Computed values

1. Mg2Zn3Se4Te in R3m, -2.4% uniaxial strain along [1-100]: r2SCAN energy relative to the unstrained cell 2.893 meV/atom, uniaxial stress, positive in tension -1.499 GPa
2. Ti2RuNiAl2 in P-6m2: PBEsol elastic constant C33 239.7 GPa, elastic constant C44 26.91 GPa, Drude plasma energy (mean over directions) 3.903 eV, Drude plasma energy (in the basal plane) 3.641 eV, Drude plasma energy (along c) 4.379 eV, resistivity times mean free path, ρλ (mean over directions) 11.33 10⁻¹⁶ Ω m²